DFT results

bare Cu(111), reaction Mo(NMe2)4 → C8H23MoN4* + H* (by C-H scission; Mo(NMe2)4 = tetrakis(dimethylamido)molybdenum), 0.88 nm² cell
functional: r2SCAN+rVV10
remark: crowded by its periodic images
Bader charge of the reacting C atom at the transition state: 0.55 e
Bader charge of the reacting H atom at the transition state: -0.20 e

clean molybdenum (110) surface, reaction Mo(cht)(CO)3 → Mo(cht)(CO)2* + CO* (Mo(cht)(CO)3 = tricarbonyl(cycloheptatriene)molybdenum) at a full inhibitor layer of bis(dimethylamino)dimethylsilane (bound by SiMe2(NMe2)2 → SiC6H17N2* + ½ H2; 2.0 per nm²), lateral cell area: 1.54 nm²
functional: r2SCAN+rVV10
remark: the inhibitors move aside, over an unknown barrier
Bader charge of the reacting C atom at the transition state: -0.06 e

clean tungsten (110) surface, reaction Mo(cht)(CO)3 → C10H7MoO3* + H* (by C-H scission; Mo(cht)(CO)3 = tricarbonyl(cycloheptatriene)molybdenum) at a full inhibitor layer of acetic acid (bound by AcOH → C2H3O2* + ½ H2; 7.4 per nm²), less one molecule per cell,, lateral cell area: 1.48 nm²
functional: r2SCAN+rVV10
Bader charge of the reacting C atom at the transition state: -0.07 e
Bader charge of the reacting H atom at the transition state: -0.15 e

TiC (100), bare, reaction MoO2Cl2 → MoO2Cl* + Cl*, lateral cell area: 1.21 nm²
functional: r2SCAN+rVV10
remark: the saddle may be that of another motion
Bader charge of the reacting C atom at the transition state: -1.64 e
Bader charge of the reacting Mo atom at the transition state: 2.16 e
Bader charge of the reacting Cl atom at the transition state: -0.65 e

TiN (100), bare, reaction IMe → C5H7N2* + H* (by C-H scission, on the surface's metal atoms; IMe = 1,3-dimethylimidazol-2-ylidene), lateral cell area: 1.16 nm²
functional: r2SCAN+rVV10
Bader charge of the reacting C atom at the transition state: 0.13 e
Bader charge of the reacting H atom at the transition state: -0.18 e

clean ruthenium (0001) surface, reaction Ru(tmm)(CO)3 → C7H5O3Ru* + H* (by C-H scission; Ru(tmm)(CO)3 = tricarbonyl(trimethylenemethane)ruthenium) at a full inhibitor layer of methanesulfonic acid (bound by MeSO3H → CH3SO3* + ½ H2; 5.7 per nm²), lateral cell area: 1.57 nm²
functional: r2SCAN+rVV10
remark: an inhibitor lifts off the surface, over an unknown barrier; includes a rearrangement of the surface; the inhibitors move aside, over an unknown barrier
Bader charge of the reacting C atom at the transition state: -0.26 e
Bader charge of the reacting H atom at the transition state: -0.03 e

otherwise H-covered 4H-SiC(11-20), reaction NH3(g) → NH2* + H* (dissociative adsorption; NH2 goes to the Si atom and H to the C atom) at two bonded surface atoms (bare Si and bare C), 1.07 nm² cell
functional: r2SCAN+rVV10
Bader charge of the reacting C atom at the transition state: -2.71 e
Bader charge of the reacting Si atom at the transition state: 2.96 e
Bader charge of the reacting N atom at the transition state: -1.41 e
Bader charge of the reacting H atom at the transition state: 0.42 e

AlN(10-10), with one NH2 on each top Al and one H on each top N, reaction N-AlMe2* + N → N-AlMe(CH2)* + NH (hydrogen abstraction by a radical; following N-H* + AlMe3 → N-AlMe2* + CH4; the grafted Al is bonded to one N and one NH2 of the surface), 0.93 nm² cell
functional: r2SCAN+rVV10
remark: charges from the smooth valence density
Bader charge of the reacting C atom at the transition state: -0.77 e
Bader charge of the reacting H atom at the transition state: 0.29 e
Bader charge of the reacting N atom at the transition state: -0.31 e

clean cobalt (0001) surface, reaction Ru(EtCp)2 → C14H17Ru* + H* (by C-H scission; Ru(EtCp)2 = bis(ethylcyclopentadienyl)ruthenium) at a full inhibitor layer of (dimethylamino)trimethylsilane (bound by SiMe3(NMe2) → SiC5H14N* + ½ H2; 2.0 per nm²), less one molecule per cell,, lateral cell area: 1.47 nm²
functional: r2SCAN+rVV10
Bader charge of the reacting C atom at the transition state: -0.28 e
Bader charge of the reacting H atom at the transition state: -0.04 e

amorphous Si₃N₄ with surface densities of 4.3 NH₂ and 4.3 NH per nm², reaction [C5H8O2]H* + RuO4 → [C5H8O2]ORuO2(OH)* at a full inhibitor layer of pivalic acid (bound by tBuCOOH + NH2* → C5H9O2* + NH3; 3.4 per nm²), less one molecule per cell,, lateral cell area: 1.16 nm²
functional: r2SCAN+rVV10
remark: an unconfirmed saddle; one patch of a glass that a learned potential made; the slab has a lower form
Bader charge of the reacting C atom at the transition state: -0.10 e
Bader charge of the reacting H atom at the transition state: 0.42 e

clean rhodium (111) surface, reaction BuSH → C4H9S* + H* (by C-H scission; BuSH = butanethiol), lateral cell area: 0.99 nm²
functional: r2SCAN+rVV10
remark: r2SCAN+rVV10's magnetism here may be an artefact
Bader charge of the reacting C atom at the transition state: -0.10 e
Bader charge of the reacting H atom at the transition state: 0.00 e

adsorbate-free Ir(111), reaction NMe2* → NMe* + CH3* (ligand's decomposition on a metal; following HNMe2 → NMe2* + H), 1.02 nm² slab cell
functional: r2SCAN+rVV10
Bader charge of the reacting C atom at the transition state: -0.13 e
Bader charge of the reacting N atom at the transition state: -0.83 e